Calculated properties

Formula; Symmetry; System; Method; Result
In4AlSb5; I-4m2, no. 119; -; PET-OMat-S (machine-learned potential); formation energy -0.1 eV/atom
PbCdSn2Te4; P2/m; Sb substituting for Pb, 1 in 4; HSE06 hybrid DFT; calculated gap between filled and empty levels 0.000 eV